Calculated properties

When the ordered Sc0.5Al0.5N(110) surface (P4/mmm) (8.6-Å-thick slab) is calculated with r²SCAN, the computed energy gap is 1.82 eV.